Calculated properties

- MgAg2TiS4 (space group I-4, tetragonal): DFT-HSE06 (remark: doubtful) electron effective mass 1.11 electron masses